Calculated properties

## ordered Mg0.75Zn0.25O (P4/mmm), 2.5 GPa
MACE-MPA-0+D3(BJ) (machine-learned potential) results
remark: without LO-TO splitting
highest zone-center phonon: 577 cm-1

## BePdF6 (R-3)
PBE results
volume: 11 Å³/atom